Computed values

crystal & case & theory & remark & result \\
\hline
Ru in place of Si at the MoSi$_2$(110) (tetragonal) / TaN(0001) (WC-type, Ta-terminated) coincidence interface & A = 0.71 nm² per solute, coincidence lattice of 4:9 surface meshes, azimuthal rotation 0.1°, TaN strained by 2.8% and 2.5% & DFT-PBEsol & the same calculation in r2SCAN missed its lab check; an idealized interface, with no sites tried inside the TaN; the conductor would break within itself first & Rice-Wang change in the work of separation per solute atom (negative if embrittling) (solute on the MoSi2 fracture surface) -0.03 eV \\
Ru-on-W substitution at the tetragonal-WSi$_2$(110)/3C-SiC(111) coincidence interface, Si-terminated on the SiC side & A = 0.71 nm² per solute, coincidence lattice of 4:9 surface meshes, azimuthal rotation 0.2°, SiC strained by -1.7% and -2.5% & RPBE & the same calculation in r2SCAN missed its lab check; an idealized interface, with no sites tried inside the SiC & Rice-Wang change in the work of separation per solute atom (negative if embrittling) (solute on the WSi2 fracture surface) -0.15 eV \\
Ta at the Ir(111)/β-Si$_3$N$_4$(0001) coincidence interface & A = 1.60 nm² per solute, coincidence lattice of 25:3 surface meshes, azimuthal rotation 30°, Si$_3$N$_4$ strained by 3.2% and 3.2% & DFT-r2SCAN & this method missed its lab check; an idealized interface, with no sites tried inside the Si3N4; the fracture surfaces are metastable; includes a transfer of charge that parted faces wouldn't have & Rice-Wang change in the work of separation per solute atom (negative if embrittling) (solute on the Si3N4 fracture surface) 3.41 eV; change in the work of separation per area (solute on the Si3N4 fracture surface) 0.34 J/m² \\
As segregant at the N-terminated Cu(111)/TiN(111) coincidence interface & A = 0.66 nm² per solute, coincidence lattice of 4:3 surface meshes, azimuthal rotation 30°, TiN strained by -2.4% and -2.4% & DFT-PBEsol & the same calculation in r2SCAN missed its lab check; an idealized interface, with no sites tried inside the TiN & Rice-Wang change in the work of separation per solute atom (negative if embrittling) (solute on the Cu fracture surface) -1.25 eV \\
B interstitial at the Si-terminated NiSi$_2$(111)–N-terminated TiN(111) coincidence interphase boundary & A = 0.88 nm² per solute, coincidence lattice of 7:12 surface meshes, azimuthal rotation 10.9°, TiN strained by -2.8% and -2.8% & RPBE & the same calculation in r2SCAN missed its lab check; an idealized interface, with no sites tried inside the TiN; the conductor would break within itself first; the fracture surfaces are metastable & Rice-Wang change in the work of separation per solute atom (negative if embrittling) (solute on the NiSi2 fracture surface) 0.57 eV \\
N at the fcc Au Σ5 (310)[001] symmetric tilt GB & 1 solute atom per 0.54 nm² & DFT-r2SCAN & only its sign was checked against measurements & Rice-Wang change in the work of separation per solute atom (negative if embrittling) (solute at its most stable site on either fracture surface) -0.65 eV; change in the work of separation per area (solute at its most stable site on either fracture surface) -0.19 J/m² \\
atomic zinc at the coherent boundary between (111)-oriented Cu and two-layer h-BN & A = 0.66 nm² per solute, coincidence lattice of 1:1 surface meshes, azimuthal rotation 0°, BN strained by 0.7% and 0.7% & r²SCAN+rVV10 & the same calculation in r2SCAN missed its lab check; an idealized interface, with no sites tried inside the BN & Rice-Wang change in the work of separation per solute atom (negative if embrittling) (solute on the Cu fracture surface) -0.06 eV; change in the work of separation per area (solute on the Cu fracture surface) -0.01 J/m² \\
Mo-doped Σ3 (112)[1-10] symmetric tilt grain boundary in bcc W & 1 solute atom per 0.74 nm² & RPBE & only its sign in r2SCAN was checked against measurements & Rice-Wang change in the work of separation per solute atom (negative if embrittling) (solute at its most stable site on either fracture surface) -0.28 eV \\
Zn substituting for Ni at the Σ9 (221)[1-10] symmetric tilt grain boundary in CsCl-type NiAl & one solute atom per 0.74 nm² & DFT-PBEsol & not checked against measurements; the cut leaves faces that lie above the crystal's plain ones & Rice-Wang change in the work of separation per solute atom (negative if embrittling) (solute at its most stable site on either fracture surface) -0.89 eV \\
Sn_Cu at the θ-CuAl$_2$(001) (Al-terminated)/bilayer-graphene coincidence interface & solute density one per 1.08 nm², 3:20 coincidence cell, 15° rotation, graphene strained by 3.5% and -0.4% & rev-vdW-DF2 & the same calculation in r2SCAN missed its lab check; an idealized interface, with no sites tried inside the graphene & Rice-Wang change in the work of separation per solute atom (negative if embrittling) (solute on the CuAl2 fracture surface) -0.28 eV \\
substitutional Ti on a Mo site at the tetragonal MoSi$_2$(110)/β-Si$_3$N$_4$(0001) coincidence interface & A = 0.53 nm² per solute, coincidence lattice of 3:1 surface meshes, azimuthal rotation 29.9°, Si$_3$N$_4$ strained by 3.1% and 2.8% & RPBE & the same calculation in r2SCAN missed its lab check; an idealized interface, with no sites tried inside the Si3N4; the fracture surfaces are metastable & Rice-Wang change in the work of separation per solute atom (negative if embrittling) (solute on the MoSi2 fracture surface) -0.34 eV \\
P on the Ni site at the Pnma NiSi(010)/Ta-terminated WC-type TaN(0001) coincidence interface & A = 1.42 nm² per solute, coincidence lattice of 5:19 surface meshes, azimuthal rotation 7.4°, TaN strained by 3.5% and -3% & DFT-PBEsol & the same calculation in r2SCAN missed its lab check; an idealized interface, with no sites tried inside the TaN; the conductor would break within itself first & Rice-Wang change in the work of separation per solute atom (negative if embrittling) (solute on the TaN fracture surface) -1.76 eV \\
aluminum segregated at the Ru(0001)∥Si-terminated 3C-SiC(111) coincidence interface & A = 0.76 nm² per solute, coincidence lattice of 4:3 surface meshes, azimuthal rotation 30°, SiC strained by 1.4% and 1.4% & DFT-PBEsol & the same calculation in r2SCAN missed its lab check; an idealized interface, with no sites tried inside the SiC; a lower, rearranged form on a fracture surface isn't counted & Rice-Wang change in the work of separation per solute atom (negative if embrittling) (solute on the Ru fracture surface) -0.57 eV \\
Ru substituting for Sc at the coincidence interface of Al3Sc(111) with N-terminated wurtzite AlN(000-1) & one solute atom per 1.16 nm², matched at 4:13 surface cells, rotated by 13.9°, AlN strained by 3.2% and 3.2% & DFT-r2SCAN & this method missed its lab check; an idealized interface, with no sites tried inside the AlN; the fracture surfaces are metastable; the conductor would break within itself first; includes a transfer of charge that parted faces wouldn't have & Rice-Wang change in the work of separation per solute atom (negative if embrittling) (solute on the AlN fracture surface) 2.03 eV; change in the work of separation per area (solute on the AlN fracture surface) 0.28 J/m² \\
Mg substituting for Si at the (112)[1-10] symmetric tilt grain boundary in C11b MoSi2 & one solute atom per 0.82 nm² & DFT-PBEsol & not checked against measurements & Rice-Wang change in the work of separation per solute atom (negative if embrittling) (solute at its most stable site on either fracture surface) -0.81 eV \\
Ge at the Σ13 (320)[001] symmetric tilt grain boundary in fcc Cu & one solute atom per 0.69 nm² & RPBE & only its sign in r2SCAN was checked against measurements & Rice-Wang change in the work of separation per solute atom (negative if embrittling) (solute at its most stable site on either fracture surface) -0.54 eV \\